Relaxed structures from a DFT study of randomly placed Co atoms on Ni sites in NiSi (Pnma); 3.1 per 100 lattice sites, or 6% of the Ni sites

They can include metastable forms, forms that only their symmetry keeps from distorting, and reference structures, such as a clean host or a free molecule. Many lattices were held, and may come from another functional. Learned potentials proposed many of the starting structures, and made any amorphous part.

A periodic cell (6 Co, 90 Ni and 96 Si atoms), relaxed in PBEsol with the lattice free:
192
Lattice="0.0024 6.559 -11.1783 -10.2926 -6.5533 -5.5836 -10.2943 6.5528 5.5876" pbc="T T T"
Ni -10.316 -0.813 -15.013
Si -11.936 0.815 -14.425
Si -8.629 2.439 -13.493
Si -13.788 2.458 -13.519
Ni -10.251 0.819 -12.915
Ni -15.397 4.09 -12.92
Ni -10.237 4.091 -12.921
Co -5.104 4.077 -12.905
Ni -12.824 0.821 -12.223
Co -7.671 0.81 -12.248
Ni -12.822 4.102 -12.231
Ni -7.679 4.116 -12.237
Si -6.053 5.717 -11.655
Si -11.217 -0.806 -11.619
Si -11.222 2.461 -11.636
Si -6.111 2.453 -11.64
Si -16.363 5.738 -11.638
Si -11.202 5.729 -11.627
Si -4.246 4.092 -10.758
Si -9.345 -2.448 -10.736
Si -14.509 0.826 -10.708
Si -9.314 0.848 -10.73
Si -14.517 4.098 -10.725
Si -9.336 4.073 -10.709
Ni -12.911 -0.814 -10.117
Ni -7.764 -0.821 -10.109
Ni -12.905 2.469 -10.123
Co -7.75 2.47 -10.109
Ni -18.052 5.734 -10.131
Ni -12.905 5.735 -10.129
Ni -7.747 5.745 -10.132
Ni -2.621 5.725 -10.127
Ni -10.34 -4.082 -9.432
Ni -10.335 -0.805 -9.438
Ni -15.488 2.472 -9.434
Ni -10.342 2.455 -9.435
Ni -5.181 2.46 -9.437
Ni -15.493 5.74 -9.441
Ni -10.317 5.728 -9.432
Ni -5.197 5.735 -9.438
Si -6.803 0.842 -8.854
Si -6.803 4.087 -8.853
Si -11.941 -2.451 -8.833
Si -11.939 0.828 -8.831
Si -17.105 4.106 -8.803
Si -11.931 4.105 -8.831
Si -1.636 4.102 -8.836
Si -17.11 7.375 -8.811
Si -11.936 7.375 -8.836
Si -6.808 7.373 -8.807
Si -8.623 2.463 -7.956
Si -13.799 -0.815 -7.919
Si -8.646 -0.814 -7.925
Si -13.796 2.467 -7.926
Si -3.504 2.466 -7.924
Si -18.915 5.736 -7.905
Si -13.794 5.743 -7.935
Si -3.504 5.73 -7.932
Si -8.627 5.752 -7.915
Si -13.812 9.03 -7.922
Si -8.631 8.997 -7.911
Ni -10.251 -2.454 -7.326
Ni -15.401 0.834 -7.324
Ni -10.244 0.835 -7.324
Ni -5.113 0.83 -7.33
Ni -15.387 4.113 -7.328
Ni -10.237 4.096 -7.326
Ni -5.117 4.099 -7.326
Ni -15.388 7.374 -7.329
Ni -10.253 7.372 -7.329
Ni -5.089 7.374 -7.335
Ni -10.246 10.647 -7.332
Co -7.677 7.376 -6.651
Ni -12.824 -2.453 -6.635
Ni -7.678 -2.455 -6.636
Ni -12.826 0.827 -6.637
Ni -7.675 0.817 -6.642
Co -17.971 4.105 -6.647
Ni -12.827 4.106 -6.636
Ni -7.675 4.103 -6.643
Ni -2.525 4.104 -6.636
Ni -12.821 7.38 -6.64
Ni -12.812 10.65 -6.64
Ni -7.675 10.66 -6.644
Si -16.39 2.494 -6.051
Si -16.403 5.744 -6.058
Si -6.093 5.761 -6.052
Si -6.094 8.991 -6.056
Si -11.223 -4.098 -6.039
Si -11.214 -0.805 -6.042
Si -6.072 -0.815 -6.044
Si -11.224 2.468 -6.045
Si -6.1 2.463 -6.025
Si -11.215 5.731 -6.038
Si -11.221 9.013 -6.034
Si -11.217 12.288 -6.039
Si -9.341 7.377 -5.154
Si -9.359 -5.736 -5.126
Si -14.516 -2.461 -5.129
Si -9.372 -2.459 -5.13
Si -14.519 0.831 -5.132
Si -9.338 0.846 -5.117
Si -4.22 0.82 -5.138
Si -14.514 4.108 -5.127
Si -9.347 4.078 -5.119
Si -4.226 4.107 -5.141
Si -14.51 7.371 -5.132
Si -9.365 10.648 -5.131
Ni -12.912 -4.102 -4.535
Ni -7.762 -4.087 -4.532
Ni -12.909 -0.817 -4.536
Ni -7.763 -0.84 -4.535
Ni -18.058 2.458 -4.526
Ni -12.906 2.461 -4.532
Co -7.76 2.466 -4.519
Ni -2.623 2.459 -4.537
Ni -12.905 5.738 -4.529
Ni -7.765 5.734 -4.529
Ni -12.919 9.027 -4.535
Ni -7.76 9.026 -4.531
Ni -5.197 -0.807 -3.852
Ni -10.327 -4.102 -3.838
Ni -15.484 -0.815 -3.844
Ni -10.334 -0.811 -3.849
Ni -15.48 2.467 -3.844
Ni -10.346 2.461 -3.837
Ni -5.184 2.461 -3.85
Ni -15.483 5.742 -3.843
Ni -10.333 5.745 -3.848
Ni -5.194 5.738 -3.844
Ni -10.324 9.005 -3.841
Si -6.81 0.832 -3.271
Si -6.804 4.083 -3.261
Si -6.796 7.379 -3.254
Si -11.933 -2.461 -3.249
Si -6.769 -2.462 -3.227
Si -17.087 0.824 -3.249
Si -11.937 0.82 -3.244
Si -1.654 0.817 -3.246
Si -17.087 4.101 -3.247
Si -11.934 4.102 -3.241
Si -11.939 7.386 -3.248
Si -8.622 2.455 -2.363
Si -13.793 -0.822 -2.34
Si -8.646 -0.82 -2.344
Si -3.531 -0.849 -2.328
Si -18.942 2.459 -2.336
Si -13.79 2.46 -2.334
Si -3.502 2.457 -2.337
Si -13.795 5.74 -2.333
Si -8.645 5.739 -2.337
Si -8.63 9.035 -2.321
Ni -5.114 0.824 -1.752
Ni -15.396 0.82 -1.745
Ni -10.242 0.822 -1.738
Ni -15.397 4.097 -1.74
Ni -10.24 4.088 -1.737
Ni -5.114 4.094 -1.746
Ni -10.243 7.384 -1.741
Ni -10.25 10.661 -1.741
Ni -17.972 0.818 -1.054
Ni -12.819 0.814 -1.05
Ni -7.672 0.808 -1.055
Ni -2.535 0.808 -1.056
Ni -12.822 7.38 -1.051
Ni -12.822 4.098 -1.046
Ni -7.677 4.101 -1.048
Ni -7.675 7.372 -1.047
Si -16.368 2.457 -0.454
Si -6.08 2.453 -0.461
Si -11.216 5.738 -0.46
Si -6.071 5.738 -0.458
Si -11.222 9.02 -0.453
Si -11.216 2.454 -0.449
Si -14.512 0.81 0.453
Si -9.359 0.809 0.459
Si -4.225 0.809 0.452
Si -14.515 4.092 0.467
Si -9.364 4.093 0.461
Si -9.371 7.382 0.456
Ni -7.764 5.739 1.05
Ni -7.761 2.447 1.053
Ni -12.908 2.45 1.054
Ni -12.907 5.732 1.052
Ni -15.491 2.433 1.734
Ni -5.195 2.448 1.738
Ni -10.324 2.452 1.748
Ni -10.337 5.737 1.741
Si -11.934 4.09 2.334
Si -6.798 4.093 2.334
Si -8.648 5.731 3.246
Ni -10.253 7.37 3.845

A periodic cell (6 Co, 90 Ni and 96 Si atoms), relaxed in PBEsol with the lattice free:
192
Lattice="0.0008 0.0004 -11.1192 -10.2338 -9.9364 0.0011 -10.2325 9.9351 0.0002" pbc="T T T"
Si -9.338 -5.798 -10.684
Si -9.312 -2.489 -10.656
Si -4.199 -2.487 -10.652
Si -19.52 0.83 -10.67
Si -9.312 0.827 -10.653
Si -4.197 0.831 -10.655
Si -14.437 4.13 -10.657
Si -9.313 4.141 -10.651
Si -9.309 7.457 -10.65
Si -14.403 -5.768 -10.639
Si -14.39 -2.479 -10.644
Si -14.401 0.802 -10.641
Ni -7.726 -7.432 -10.064
Ni -7.73 -4.154 -10.071
Co -12.829 -4.142 -10.068
Ni -17.949 -0.837 -10.066
Co -12.834 -0.827 -10.058
Ni -7.725 -0.828 -10.074
Ni -2.608 -0.826 -10.071
Ni -12.833 2.495 -10.073
Ni -7.718 2.489 -10.074
Ni -2.595 2.475 -10.081
Ni -12.835 5.79 -10.073
Ni -7.715 5.797 -10.074
Ni -10.283 -7.458 -9.386
Ni -15.401 -4.129 -9.385
Ni -10.276 -4.138 -9.385
Ni -5.163 -4.142 -9.385
Ni -15.401 -0.835 -9.392
Ni -10.276 -0.833 -9.385
Ni -5.164 -0.83 -9.386
Ni -15.389 2.473 -9.387
Ni -10.282 2.479 -9.385
Ni -5.159 2.493 -9.389
Ni -10.276 5.8 -9.383
Ni -10.276 9.118 -9.384
Si -11.881 -5.781 -8.827
Si -6.753 -5.798 -8.798
Si -16.98 -2.484 -8.797
Si -11.898 -2.488 -8.829
Si -6.763 -2.49 -8.806
Si -16.984 0.829 -8.812
Si -11.887 0.811 -8.819
Si -6.754 0.829 -8.806
Si -1.638 0.83 -8.801
Si -11.868 4.14 -8.8
Si -6.75 4.145 -8.804
Si -11.87 7.453 -8.806
Si -8.598 -7.452 -7.874
Si -13.69 -4.136 -7.907
Si -8.606 -4.142 -7.87
Si -18.821 -0.828 -7.869
Si -13.688 -0.834 -7.9
Si -8.601 -0.831 -7.872
Si -3.479 -0.827 -7.872
Si -13.71 2.48 -7.871
Si -8.597 2.484 -7.873
Si -3.474 2.487 -7.879
Si -13.709 5.795 -7.875
Si -8.59 5.802 -7.875
Ni -10.187 -9.111 -7.288
Ni -10.2 -5.803 -7.294
Ni -15.292 -2.47 -7.285
Ni -10.207 -2.483 -7.301
Ni -5.073 -2.485 -7.294
Ni -15.297 0.805 -7.293
Ni -10.198 0.826 -7.298
Ni -5.072 0.829 -7.293
Ni -15.3 4.14 -7.293
Ni -10.184 4.146 -7.29
Ni -5.063 4.147 -7.293
Ni -10.187 7.458 -7.291
Ni -12.747 -5.797 -6.607
Ni -7.63 -5.798 -6.605
Ni -17.852 -2.488 -6.61
Ni -12.759 -2.492 -6.595
Ni -7.631 -2.486 -6.605
Ni -17.853 0.831 -6.615
Ni -12.752 0.829 -6.601
Ni -7.63 0.826 -6.606
Ni -2.516 0.831 -6.604
Ni -12.744 4.142 -6.602
Ni -7.626 4.144 -6.608
Ni -12.747 7.45 -6.606
Si -11.146 -7.46 -6.015
Si -11.162 -4.141 -6.027
Si -6.037 -4.142 -6.025
Si -16.273 -0.828 -5.972
Si -11.164 -0.831 -6.03
Si -6.037 -0.829 -6.024
Si -0.922 -0.826 -6.023
Si -16.262 2.474 -6.03
Si -11.154 2.483 -6.026
Si -6.037 2.488 -6.027
Si -11.144 5.806 -6.019
Si -6.025 5.805 -6.027
Si -14.431 -5.794 -5.092
Si -9.315 -5.803 -5.088
Si -14.439 -2.465 -5.068
Si -9.32 -2.484 -5.104
Si -4.196 -2.483 -5.093
Si -19.518 0.804 -5.084
Si -14.438 0.81 -5.083
Si -9.317 0.825 -5.098
Si -4.196 0.83 -5.09
Si -14.432 4.132 -5.09
Si -9.311 4.146 -5.092
Si -9.284 7.48 -5.084
Ni -7.714 -7.454 -4.513
Ni -12.842 -4.151 -4.506
Ni -7.722 -4.145 -4.513
Co -17.963 -0.822 -4.503
Ni -12.831 -0.827 -4.51
Ni -7.722 -0.833 -4.513
Ni -2.602 -0.826 -4.512
Ni -12.837 2.482 -4.514
Ni -7.721 2.487 -4.512
Ni -2.602 2.493 -4.511
Ni -12.835 5.795 -4.512
Ni -7.714 5.797 -4.514
Ni -10.266 -7.471 -3.826
Ni -15.402 -4.143 -3.821
Ni -10.28 -4.132 -3.835
Ni -5.163 -4.142 -3.827
Co -15.385 -0.815 -3.84
Ni -10.284 -0.831 -3.827
Ni -5.165 -0.83 -3.824
Ni -15.403 2.473 -3.826
Ni -10.276 2.483 -3.826
Ni -5.166 2.483 -3.825
Ni -10.272 5.808 -3.826
Ni -10.282 9.109 -3.818
Si -16.979 -2.439 -3.272
Si -11.841 -5.799 -3.223
Si -6.754 -5.805 -3.249
Si -11.876 -2.489 -3.242
Si -6.762 -2.494 -3.242
Si -17.006 0.793 -3.229
Si -11.869 0.828 -3.241
Si -6.76 0.826 -3.246
Si -1.637 0.831 -3.243
Si -11.868 4.139 -3.246
Si -6.754 4.143 -3.241
Si -11.866 7.454 -3.24
Si -8.6 -7.453 -2.287
Si -8.618 -4.168 -2.305
Si -13.715 -4.134 -2.308
Si -18.793 -0.806 -2.327
Si -13.737 -0.83 -2.328
Si -8.596 -0.835 -2.313
Si -3.477 -0.825 -2.312
Si -13.711 2.482 -2.317
Si -8.597 2.486 -2.311
Si -3.481 2.479 -2.318
Si -13.716 5.792 -2.313
Si -8.585 5.807 -2.318
Ni -10.191 -9.124 -1.728
Co -10.185 -5.79 -1.719
Ni -15.319 -2.484 -1.727
Ni -10.186 -2.481 -1.729
Ni -5.074 -2.484 -1.733
Ni -15.297 0.837 -1.731
Ni -10.183 0.814 -1.729
Ni -5.077 0.826 -1.733
Ni -15.309 4.126 -1.729
Ni -10.186 4.143 -1.733
Ni -5.066 4.143 -1.731
Ni -10.177 7.467 -1.73
Ni -12.754 -5.808 -1.056
Ni -12.741 -2.478 -1.061
Co -17.868 0.834 -1.056
Ni -12.746 0.827 -1.055
Ni -7.616 -5.796 -1.04
Ni -17.865 -2.486 -1.046
Ni -7.631 -2.499 -1.049
Ni -7.628 0.831 -1.046
Ni -2.505 0.832 -1.043
Ni -12.744 4.141 -1.047
Ni -7.629 4.144 -1.046
Ni -12.749 7.447 -1.044
Si -11.136 -7.436 -0.481
Si -11.166 -4.158 -0.463
Si -6.038 -4.146 -0.462
Si -16.296 -0.806 -0.488
Si -6.042 -0.831 -0.464
Si -0.923 -0.829 -0.458
Si -16.289 2.45 -0.464
Si -11.153 2.478 -0.47
Si -6.028 2.493 -0.462
Si -11.148 5.802 -0.466
Si -6.034 5.804 -0.467
Si -11.175 -0.833 -0.443

A periodic cell (6 Co, 90 Ni and 96 Si atoms), relaxed in PBEsol with the lattice free:
192
Lattice="5.1567 -0.0005 -11.1447 10.3057 6.5557 5.5691 5.1559 -13.1156 -0.0008" pbc="T T T"
Si 6.086 -2.456 -10.692
Ni 7.697 -7.392 -10.103
Ni 7.69 -4.098 -10.104
Ni 7.685 -0.815 -10.101
Ni 10.261 -10.668 -9.413
Ni 10.266 -7.373 -9.409
Ni 10.263 -4.099 -9.405
Ni 5.117 -0.818 -9.402
Si 8.691 -9.02 -8.796
Si 13.825 -9.019 -8.813
Si 8.659 -5.742 -8.818
Si 8.661 -2.454 -8.814
Si 8.654 0.829 -8.807
Si 11.931 -10.636 -7.899
Si 6.807 -7.378 -7.907
Si 11.936 -7.409 -7.885
Si 6.803 -4.099 -7.908
Si 11.957 -4.1 -7.906
Si 6.804 -0.815 -7.893
Si 11.965 -0.821 -7.901
Co 10.352 -9.019 -7.295
Ni 15.517 -9.012 -7.307
Ni 15.506 -5.758 -7.313
Ni 10.357 -5.735 -7.315
Ni 5.191 -2.458 -7.318
Ni 10.356 -2.453 -7.312
Ni 5.189 0.817 -7.32
Ni 10.362 0.818 -7.309
Ni 7.773 -9.022 -6.621
Ni 12.943 -9.035 -6.622
Ni 7.78 -5.739 -6.621
Ni 12.928 -5.737 -6.63
Ni 7.779 -2.47 -6.624
Ni 12.932 -2.466 -6.617
Ni 7.777 0.841 -6.627
Ni 12.931 0.822 -6.617
Ni 12.934 4.082 -6.622
Si 9.391 -7.394 -6.051
Si 9.408 -10.642 -6.035
Si 14.504 -7.384 -6.011
Si 9.388 -4.104 -6.025
Si 14.544 -4.114 -6.03
Si 4.22 -0.816 -6.038
Si 9.353 -0.816 -6.012
Si 14.533 -0.824 -6.03
Si 9.391 2.464 -6.022
Si 14.539 2.46 -6.036
Si 14.504 5.737 -6.004
Si 6.092 -9.017 -5.11
Si 11.24 -8.995 -5.137
Si 11.26 -5.762 -5.106
Si 16.421 -5.76 -5.112
Si 6.086 -5.739 -5.119
Si 11.235 -2.464 -5.119
Si 16.389 -2.466 -5.118
Si 6.107 -2.436 -5.11
Si 6.105 0.8 -5.109
Si 11.235 0.825 -5.116
Si 16.395 0.815 -5.123
Si 11.262 4.118 -5.104
Ni 7.702 -10.658 -4.534
Ni 7.704 -7.377 -4.535
Co 12.84 -7.389 -4.515
Co 17.992 -7.378 -4.517
Ni 7.687 -4.113 -4.529
Ni 12.842 -4.094 -4.532
Ni 18.005 -4.084 -4.537
Ni 2.538 -0.813 -4.527
Co 7.688 -0.817 -4.518
Ni 12.835 -0.823 -4.53
Ni 12.844 2.449 -4.53
Ni 7.68 2.469 -4.528
Ni 10.279 -10.658 -3.833
Ni 5.107 -7.368 -3.839
Ni 10.258 -7.377 -3.828
Ni 15.412 -7.377 -3.829
Ni 5.115 -4.093 -3.834
Ni 10.263 -4.105 -3.833
Ni 15.413 -4.113 -3.838
Ni 5.1 -0.82 -3.831
Ni 10.266 -0.821 -3.833
Ni 15.417 -0.821 -3.834
Ni 10.257 2.467 -3.83
Ni 15.412 2.461 -3.838
Si 8.674 -9.02 -3.251
Si 13.805 -9.002 -3.251
Si 13.799 -5.758 -3.261
Si 18.95 -5.752 -3.263
Si 8.645 -2.447 -3.262
Si 8.645 0.809 -3.261
Si 13.796 4.115 -3.26
Si 8.659 -5.746 -3.233
Si 3.507 -2.459 -3.24
Si 13.815 -2.461 -3.242
Si 3.508 0.829 -3.235
Si 13.812 0.816 -3.244
Si 11.977 -7.379 -2.361
Si 17.127 -7.377 -2.358
Si 6.823 -0.821 -2.365
Si 6.783 -10.634 -2.324
Si 6.784 -7.405 -2.327
Si 6.81 -4.102 -2.328
Si 11.959 -4.102 -2.332
Si 17.11 -4.106 -2.342
Si 1.654 -0.819 -2.333
Si 11.947 -0.822 -2.33
Si 6.81 2.461 -2.318
Si 11.957 2.457 -2.332
Ni 10.343 -2.47 -1.75
Co 5.2 -9.016 -1.731
Ni 10.359 -9.012 -1.737
Ni 5.201 -5.734 -1.744
Ni 10.361 -5.75 -1.738
Ni 15.502 -5.743 -1.749
Ni 5.206 -2.452 -1.74
Ni 15.513 -2.464 -1.748
Ni 5.209 0.815 -1.738
Ni 10.342 0.832 -1.746
Ni 15.508 0.818 -1.745
Ni 10.351 4.093 -1.741
Ni 7.777 0.804 -1.051
Ni 7.788 -9.019 -1.046
Ni 12.934 -9.001 -1.047
Ni 7.772 -5.753 -1.045
Ni 12.93 -5.74 -1.045
Ni 18.089 -5.733 -1.049
Ni 2.626 -2.459 -1.043
Ni 7.772 -2.455 -1.046
Ni 12.929 -2.459 -1.047
Ni 2.619 0.83 -1.047
Ni 12.934 0.812 -1.047
Ni 12.928 4.1 -1.046
Si 9.382 -10.656 -0.463
Si 4.24 -7.396 -0.471
Si 14.538 -7.378 -0.46
Si 4.23 -4.098 -0.458
Si 9.373 -4.108 -0.461
Si 14.535 -4.101 -0.459
Si 4.228 -0.811 -0.451
Si 9.38 -0.821 -0.465
Si 14.54 -0.826 -0.457
Si 14.536 2.463 -0.455
Si 9.387 -7.387 -0.445
Si 9.352 2.461 -0.437
Si 6.063 -9.02 0.428
Si 16.394 -5.739 0.448
Si 11.225 -2.461 0.449
Si 11.236 0.816 0.449
Si 6.085 -12.293 0.455
Si 11.261 -9.04 0.47
Si 6.081 -5.741 0.456
Si 11.239 -5.741 0.458
Si 6.08 -2.455 0.458
Si 6.108 0.844 0.467
Si 11.238 4.102 0.453
Ni 7.687 -10.647 1.042
Ni 7.68 -7.393 1.045
Ni 12.843 -7.373 1.046
Ni 7.683 -4.102 1.043
Ni 12.838 -4.088 1.044
Ni 7.686 -0.828 1.045
Ni 12.84 -0.833 1.043
Ni 12.835 2.456 1.04
Co 7.689 2.459 1.059
Ni 10.27 -7.383 1.743
Ni 15.412 -7.379 1.737
Ni 10.257 -4.106 1.74
Ni 15.417 -4.11 1.731
Ni 5.111 -0.809 1.741
Ni 10.255 -0.818 1.736
Ni 5.098 2.456 1.746
Ni 10.268 2.461 1.741
Si 8.65 -5.753 2.33
Si 13.812 -5.733 2.328
Si 8.658 -2.464 2.33
Si 13.837 -2.462 2.349
Si 8.645 0.836 2.312
Si 13.809 0.818 2.324
Si 8.644 4.083 2.316
Si 11.948 -4.103 3.237
Si 11.951 -0.82 3.235
Si 6.816 2.458 3.213
Si 11.952 2.459 3.243
Si 11.967 -7.378 3.251
Ni 15.509 -5.76 3.83
Ni 10.354 -2.464 3.827
Ni 10.342 0.816 3.822
Ni 10.342 4.113 3.828
Ni 12.939 -5.719 4.519
Ni 12.922 -2.462 4.522
Ni 12.934 0.814 4.523
Si 14.552 -4.086 5.095
